Q: What does hybrid DFT (HSE06) give for a C atom (bonded to 4 Si at 1.86 to 1.90 Å; 2.3 Å from the defect's centre; 3.7 Å into the 4H-SiC from the interface) at interstitial H (charge -1; 5.5 Å into the 4H-SiC from the interface) in a stack of 4H-SiC(1-100)/SiO<sub>2</sub> interface structure (remark: one small model of the interface)?
A: The net charge on C from ground-state IAO population analysis is -1.07 e.